Calculated properties

ScHf2Nb [#25], biaxial ε_∥ = -2%, (001) plane / MS2 / calculated E_g: 0.00 eV
Cr2AlSbSe6 [#146] / DFT-PBEsol / enthalpy of formation: -0.48 eV atom⁻¹
CuSnO2 [P4mm], -1.5% biaxial strain in the (001) plane / DFT (LDA) / average volume per atom: 14.7 Å3/atom
TiTaSi2 [#187], uniaxial ε_[001] = +2.4%, ε_⊥ = 0 / DFT-PBEsol / calculated E_g: 0.00 eV
CdZnS2 [P-4m2], -1% uniaxial strain along [110] / DFT-PBE / electron band mass: 0.16 m_e
ordered AlAs0.5Sb0.5 [#115], using the Ga2AsSb cell parameters / DFT-PBEsol (remark: without LO-TO splitting) / maximum zone-center phonon frequency (no LO-TO splitting): 361 cm-1
ordered Si2.5Ge0.5P4 [#6] / PET-OMAD-S (machine-learned potential) / average volume per atom: 19.8 Å3/atom
BeAu4S6 [#166] / DFT-PBE / enthalpy of formation: -0.06 eV atom⁻¹
TaNb2W3 [#1] / PET-OMat-S (machine-learned potential) / G_H: 66.79 GPa / isotropic Young's modulus in the Voigt–Reuss–Hill (VRH) scheme: 182.6 GPa / highest Γ-point phonon frequency of the simulation cell: 236.5 cm-1 / ΔE vs. Amm2 order: -3.666 meV/atom / Poisson's ratio (Voigt–Reuss–Hill average): 0.367 / polycrystalline P-wave velocity: 4.624 km s⁻¹
ZrNb2N3 [P-3m1], at 2 GPa / PET-MAD-S 1.6 (machine-learned potential) / average volume per atom: 11.2 Å3/atom
PtNiGeSi [#4], biaxial ε_∥ = +2%, (100) plane / DFT-PBEsol / longest Ge bond length in the first coordination shell: 2.978 Å / strain perpendicular to the (100) plane: -2.491 %
Au3Ag3Sb2 [#187] / PET-OMat-S (machine-learned potential) / bulk modulus B_0: 86 GPa
NiSi2 [Fm-3m], +2% uniaxial strain along [111], other dimensions held / DFT-PBE / lowest ω_opt(Γ) (< 0 if imaginary): 274.8 cm-1
InSc3Al2N6 [#156], using the InGa3Al2N6 cell parameters / DFT-PBEsol / calculated E_g: 1.98 eV
thortveitite-type In2Si2O7, under 6 GPa pressure / HSE06@PBE / calculated E_g: 4.97 eV
NaBiS2 [#66] / PBEsol+D3 (remark: doubtful) / hole effective mass m_h* harmonically averaged over directions: 0.224 m_e
ordered Sc0.75In0.25N [#47], +3% shear, axes [100] and [010] / DFT-PBE / lowest ω_opt(Γ) (< 0 if imaginary): 119.3 cm-1
BiGaO3 [#12], uniaxial ε_[001] = +1.6%, ε_⊥ = 0 / HSE06@PBE / calculated E_g: 2.63 eV
Mg2PbSn2S5 [#139], biaxial ε_∥ = +1%, (001) plane / PET-OMat-S (machine-learned potential) / E_strained − E_unstrained: 1.807 meV/atom / average in-plane stress (σ_xx + σ_yy)/2 (tensile > 0): 1.224 GPa
Ba10InAl10Bi [#25] / DFT-r2SCAN / average volume per atom: 32.9 Å3/atom
CoNi3Si4 [#146] / rev-vdW-DF2 / calculated E_g: 0.00 eV
Al2S3 [#9] / vdW-DF-cx / calculated E_g^dir: 2.946 eV; vs measured: Al2S3 (α, P61): band gap = 4.1 eV (300 K)
SnPtSe4, freestanding sheet / AM05 / electron affinity χ: 4.52 eV
ordered Al0.5In0.5N [#8] / DFT-PBEsol / hole effective mass m_h* harmonically averaged over directions: 0.384 m_e